DFT results

P-3m1 Nd2O2Se(0001) on R-3m CuAlO2(01-12) | r2SCAN+rVV10 with HSE06 band edges (remark: 4f levels left out) | valence band discontinuity ΔE<sub>v</sub> (positive if higher in Nd<sub>2</sub>O<sub>2</sub>Se): 0.10 eV | conduction band discontinuity ΔE<sub>c</sub> (positive if higher in Nd<sub>2</sub>O<sub>2</sub>Se): -0.41 eV
InP(111)B (F-43m) grown on AlSb(111)A (F-43m), lattice match 4 | HSE06 hybrid DFT (remark: not checked against measurements) | valence band discontinuity ΔE<sub>v</sub> (positive if higher in InP): -0.70 eV | conduction band discontinuity ΔE<sub>c</sub> (positive if higher in InP): -0.87 eV